{"formula": "Ti2CaBaO6", "sg": "P4/mmm, #123", "case": "+1% [001] uniaxial strain", "xc": "PBE", "remark": "doubtful", "direction-averaged hole mass m_h (harmonic mean) [m0]": 1.229}
{"formula": "rock-salt PbTe", "sg": "Fm-3m", "xc": "PBE", "calculated bandgap energy [eV]": 0.71, "experiment": "band gap = 0.29 eV (NaCl type, at L)"}